First-principles data

| Formula | Space group | Theory | Result |
|---|---|---|---|
| triclinic Nd$_{2}$MoO$_{4}$(SeO$_{3}$)$_{2}$ | P$\bar{1}$, triclinic | r2SCAN | nearest-neighbour bond length d(Se–O) 1.68 Å; nearest-neighbour bond length d(Mo–O) 1.75 Å; nearest-neighbour bond length d(Nd–O) 2.41 Å |
| Pt4InSn12 | Im-3 | r2SCAN | nearest-neighbour bond length d(Pt–Sn) 2.67 Å; nearest-neighbour bond length d(In–Sn) 3.55 Å |
| monoclinic C$_{4}$H$_{6}$FO$_{6}$Tb | C2/m, monoclinic | r2SCAN+rVV10 | nearest-neighbour bond length d(H–O) 0.98 Å; nearest-neighbour bond length d(H–C) 1.09 Å; nearest-neighbour bond length d(C–O) 1.25 Å; nearest-neighbour bond length d(Tb–F) 2.23 Å |
| K3Sm2TbSe6 | C2/m | r2SCAN+rVV10 | nearest-neighbour bond length d(Tb–Se) 2.89 Å; nearest-neighbour bond length d(Sm–Se) 2.93 Å; nearest-neighbour bond length d(K–Se) 3.27 Å |
| triclinic Pb$_{2}$ReF$_{8}$ | P$\bar{1}$, triclinic | r2SCAN+rVV10 | nearest-neighbour bond length d(Re–F) 1.95 Å; nearest-neighbour bond length d(Pb–F) 2.30 Å |
| Y3NpPu2N6 | C2/m | r2SCAN | nearest-neighbour bond length d(Np–N) 2.44 Å; nearest-neighbour bond length d(Pu–N) 2.46 Å; nearest-neighbour bond length d(Y–N) 2.46 Å |
| orthorhombic YRuZn$_{2}$ | Pnma, orthorhombic | r2SCAN | nearest-neighbour bond length d(Ru–Zn) 2.52 Å; nearest-neighbour bond length d(Y–Ru) 2.76 Å |
| orthorhombic Hf$_{5}$TaRu$_{6}$ | Immm, orthorhombic | r2SCAN | nearest-neighbour bond length d(Ta–Ru) 2.75 Å; nearest-neighbour bond length d(Hf–Ru) 2.76 Å |
| rhombohedral PbSn$_{2}$Br$_{6}$ | R$\bar{3}$m, rhombohedral | r2SCAN+rVV10 | nearest-neighbour bond length d(Sn–Br) 3.00 Å; nearest-neighbour bond length d(Pb–Br) 3.03 Å |
| orthorhombic Zr$_{2}$Pt | Pnma, orthorhombic | r2SCAN | nearest-neighbour bond length d(Zr–Pt) 2.71 Å |
| monoclinic LaTh$_{5}$S$_{6}$ | C2/m, monoclinic | r2SCAN | nearest-neighbour bond length d(Th–S) 2.85 Å; nearest-neighbour bond length d(La–S) 2.90 Å |
| orthorhombic CoPd$_{2}$Pt$_{5}$ | Fmmm, orthorhombic | r2SCAN | nearest-neighbour spacing d(Pt–Pt) 2.72 Å; nearest-neighbour bond length d(Co–Pt) 2.74 Å; nearest-neighbour spacing d(Pd–Pd) 2.75 Å |